Computed values

We ran DFT-LDA on a neutral La interstitial in La2ScRh4P3 (P-4m2) (30-atom cell) and found that its D(E) averaged from about 0.4 eV below to about 0.4 eV above E$_{F}$ is 0.624 states/eV per atom.
When a neutral C interstitial in Ca3MgPd8 (Cm) (36-atom cell) is calculated with r²SCAN, the D(E) averaged from about 0.4 eV below to about 0.4 eV above E$_{F}$ is 0.473 states/eV per atom.
We ran HISS+SOC on the (1 0 0) surface plane of ordered Hg$_{0.5}$Zn$_{0.5}$Te (Pmn2$_{1}$, No. 31) (6.6 Å film) and found that its calculated band-gap energy is 2.1 eV.
When $\mathrm{Ge_{C}}$ (next to 2 Hf, 1 Mo and 3 Zr) in C4 Hf1 Mo1 Zr2 (P-1, No. 2) (1 in 16) is calculated with GGA-PBEsol, the substitutional energy is 3.0 eV.
When Ca substituting for Ta (3-fold site) in TaN (P-62m) (1 in 18) is calculated with r2SCAN+SOC (remark: doubtful: it includes the strain energy of another functional's geometry), the substitutional energy is 2.0 eV.
We ran HISS on the (1 1 0) surface plane of ordered Ba$_{0.25}$Sr$_{0.75}$S (P4/mmm, No. 123) (15.2 Å film) and found that its calculated smallest direct gap is 3.681 eV.
When Ga1 K1 (Pnma, No. 62) is calculated with OFR2 (remark: doubtful: it includes the strain energy of another functional's geometry), the formation energy is -0.1 eV atom⁻¹.
We ran HSE on the (11-20) surface plane of Li1 P1 Sr1 (P-6m2, No. 187) (6.4 Å film) and found that its conduction band minimum below the vacuum level is 2.8 eV.
When a neutral Ti-on-Zr antisite in HfZr4TiSi4 (P4/m) (30-atom cell, from the pure elements) is calculated with GGA-PBEsol, the formation energy is 0.5 eV.
We ran r2SCAN+rVV10 on In2 Rh1 (P4/mmm, No. 123) and found that its D(E) averaged from about 0.4 eV below to about 0.4 eV above E$_{F}$ is 0.461 states/eV per atom.
When a (101) film of NbIr (about 9 Å thick, with Ta for the outermost Nb) is calculated with PBEsol+DMFT, the calculated band-gap energy is 0.0 eV.
We ran GGA-PBEsol on the (1 0 1) surface plane of Au1 In4 Ni1 (P4/mmm, No. 123) (3.7 Å film) and found that its surface formation energy is 0.8 J m-2.
When the (1 1 0) surface plane of In1 Y2 Zn1 (Fm-3m, No. 225) (12.8 Å film) is calculated with DFT-LDA (remark: doubtful), the D(E) averaged from about 0.2 eV below to about 0.2 eV above E$_{F}$ is 1.034 states/eV per atom.
We ran HSE on the (0 1 0) surface plane of ordered Ga$_{0.2}$Al$_{0.8}$P$_{0.8}$As$_{0.2}$ (Cm, No. 8) (5.8 Å film) and found that its mean nearest-neighbour distance is 2.345 Å, its film thickness t from the outermost nuclear positions is 4.444 Å and its minimum interatomic distance is 2.313 Å.
When $\mathrm{V_{Al}}^{×}$ (site 1 of 6) in ordered Ba$_{0.25}$Ca$_{0.75}$Al$_{2}$ (Cm, No. 8) (36-atom cell) is calculated with optPBE-vdW, the D(E) averaged from about 0.4 eV below to about 0.4 eV above E$_{F}$ is 0.511 states/eV per atom.
When the (0 1 0) surface plane of Ge1 Rb2 Zn1 (Cmcm, No. 63) (7.8 Å film) is calculated with r²SCAN, the vacuum work function is 1.8 eV.